Calculated properties

crystal; symmetry; theory; remark; result
cesium lithium cadmium selenide (CsLiCdSe2); #119; DFT (PBEsol); -; "stiffness matrix element C13 14.25 GPa; stiffness matrix element C33 35.89 GPa; stiffness matrix element C44 12.92 GPa; Poisson's ratio νH in the Hill approximation 0.244; longitudinal acoustic velocity (polycrystalline average) 3.000 km s⁻¹; speed of sound (shear waves, polycrystal) 1.744 km s⁻¹"
Ti-Co-Ag compound Ti4CoAg; #123; DFT (PBEsol); -; "stiffness matrix element C13 113.0 GPa; stiffness matrix element C33 180.4 GPa; stiffness matrix element C44 81.32 GPa; maximum site-projected spin moment 0.475 μ_B; Poisson's ratio νH in the Hill approximation 0.305; longitudinal acoustic velocity (polycrystalline average) 5.863 km s⁻¹"
Sr2Na2NiO2Se2; #139; DFT (PBEsol); -; "stiffness matrix element C13 34.61 GPa; stiffness matrix element C33 94.58 GPa; stiffness matrix element C44 33.72 GPa; Poisson's ratio νH in the Hill approximation 0.273; longitudinal acoustic velocity (polycrystalline average) 4.779 km s⁻¹; speed of sound (shear waves, polycrystal) 2.671 km s⁻¹"
Sc-Mn-Ir compound Sc2Mn3Ir; #166; r2SCAN meta-GGA; doubtful: it relaxed to a cell whose proportions differ from the given one's by over 8%; "stiffness matrix element C13 43.06 GPa; stiffness matrix element C33 163.7 GPa; stiffness matrix element C44 62.10 GPa; maximum site-projected spin moment 3.304 μ_B; Poisson's ratio νH in the Hill approximation 0.233; longitudinal acoustic velocity (polycrystalline average) 4.529 km s⁻¹"
Si3Ge11; #160; DFT (PBEsol); -; "stiffness matrix element C13 30.46 GPa; stiffness matrix element C33 159.3 GPa; stiffness matrix element C44 47.23 GPa; Poisson's ratio νH in the Hill approximation 0.211; empirical-model Hv 7.939 GPa; longitudinal acoustic velocity (polycrystalline average) 5.507 km s⁻¹"
cobalt nickel zinc germanide (CoNiZnGe); #119; DFT (PBEsol); -; "stiffness matrix element C13 179.0 GPa; stiffness matrix element C33 210.6 GPa; stiffness matrix element C44 96.36 GPa; Poisson's ratio νH in the Hill approximation 0.365; longitudinal acoustic velocity (polycrystalline average) 5.385 km s⁻¹; speed of sound (shear waves, polycrystal) 2.485 km s⁻¹"
Mg2HfIn; P4/mmm; SOGGA11; -; "stiffness matrix element C13 31.90 GPa; stiffness matrix element C33 99.81 GPa; stiffness matrix element C44 44.85 GPa; Poisson's ratio νH in the Hill approximation 0.230; longitudinal acoustic velocity (polycrystalline average) 4.201 km s⁻¹; speed of sound (shear waves, polycrystal) 2.489 km s⁻¹"
sodium calcium phosphide (NaCaP); #189; DFT (PBEsol); -; "stiffness matrix element C13 22.74 GPa; stiffness matrix element C33 99.77 GPa; stiffness matrix element C44 34.75 GPa; Poisson's ratio νH in the Hill approximation 0.206; longitudinal acoustic velocity (polycrystalline average) 6.193 km s⁻¹; speed of sound (shear waves, polycrystal) 3.768 km s⁻¹"
GaAsO4; #82; r2SCAN meta-GGA; -; "stiffness matrix element C13 22.08 GPa; stiffness matrix element C33 43.55 GPa; stiffness matrix element C44 16.30 GPa; Poisson's ratio νH in the Hill approximation 0.245; longitudinal acoustic velocity (polycrystalline average) 3.575 km s⁻¹; speed of sound (shear waves, polycrystal) 2.077 km s⁻¹"
ordered TaW0.5Mo0.5; #123; DFT (PBEsol); -; "stiffness matrix element C13 185.7 GPa; stiffness matrix element C33 392.8 GPa; stiffness matrix element C44 72.28 GPa; free-carrier plasma energy averaged over all directions 7.940 eV; Drude ħω_p (ab-plane component) 7.968 eV; bare c-axis plasma frequency ωp,c 7.883 eV"
barium calcium telluride (Ba2CaTe3); #164; DFT (PBEsol); -; "stiffness matrix element C13 26.22 GPa; stiffness matrix element C33 52.93 GPa; stiffness matrix element C44 27.98 GPa; Poisson's ratio νH in the Hill approximation 0.265; longitudinal acoustic velocity (polycrystalline average) 3.449 km s⁻¹; speed of sound (shear waves, polycrystal) 1.950 km s⁻¹"
copper zinc bromide (Cu2ZnBr4); #111; PBEsol+D3(BJ)-ATM; -; "stiffness matrix element C13 30.64 GPa; stiffness matrix element C33 43.32 GPa; stiffness matrix element C44 20.34 GPa; Poisson's ratio νH in the Hill approximation 0.337; longitudinal acoustic velocity (polycrystalline average) 3.123 km s⁻¹; speed of sound (shear waves, polycrystal) 1.550 km s⁻¹"